DFT results

formula	symmetry	system	theory	remark	result	experiment
cubic titanium(IV) oxide (TiO2)	Fd-3m, No. 227	ε_[001] = -2.4%, uniaxial	hybrid DFT (HSE06)	-	calculated E_gap 4.7 eV	unstrained TiO2 (anatase, I41/amd): band gap 3.2 eV
Ga3AlAs3Sb	Cm	-0.8% uniaxial strain along [001]	DFT-PBEsol	-	electron effective mass m* 0.04 m_e	-
orthorhombic Na2MnCl4	Pbam, No. 55	alternating spin-up and spin-down (010) planes	DFT (r2SCAN)	-	highest spin magnetic moment among all atomic sites 4.542 μ_B	-
trigonal Ge2VSbS5	P3m1, No. 156	-	DFT (LDA)	-	calculated E_gap 0.0 eV	-
tetragonal Sr2TiSnO6	P4/mmm, No. 123	-	DFT-PBE	doubtful: it includes the strain energy of another functional's geometry	E_f -2.6 eV atom⁻¹	-
tetragonal SrPbZr2O6	I-42m, No. 121	ε_[100] = +1%, uniaxial	DFT-PBEsol	-	c-axis lattice parameter 8.336 Å; density 6.843 g/cm3; avg. NN distance rNN 2.194 Å; shortest O–neighbor distance in the first coordination shell 2.084 Å; longest O–neighbour distance in the first coordination sphere 2.097 Å; mean transverse normal strain -0.260 %	-
tetragonal barium metatitanate	P4mm, No. 99	-	hybrid DFT (HSE06)	-	calculated E_gap 3.3 eV	band gap 3.3 eV (tetragonal)
monoclinic Ru3CoNi4	P2/m, No. 10	-	DFT-PBE	-	near-Fermi-level density of states (DOS, window half-width ≈ 0.2 eV) 1.453 states/eV per atom; spin polarization near EF -24.91 %; highest spin magnetic moment among all atomic sites 1.731 μ_B	-
alpha-diiron trioxide	R-3c, No. 167	-	DFT-PBE	doubtful: the run may have ended in a false, metastable or unconverged electronic or spin state	calculated E_gap 0.3 eV	band gap 2.3 eV (approximate)
YSc3Al3N7	R3m	-	BLYP	doubtful: it includes the strain energy of another functional's geometry	E_f -1.7 eV atom⁻¹	-
RuCoNi2	Cc	+1.2% uniaxial strain along [100]	SevenNet-l3i5 (machine-learned potential)	-	volume 12 Å3/atom	-
orthorhombic FePtPdNi	Pmmm, No. 47	-	DFT-PBE	-	near-Fermi-level density of states (DOS, window half-width ≈ 0.2 eV) 0.812 states/eV per atom; average electron speed at the Fermi level 3.113 10⁵ m/s; spin polarization near EF -56.54 %; highest spin magnetic moment among all atomic sites 3.068 μ_B	-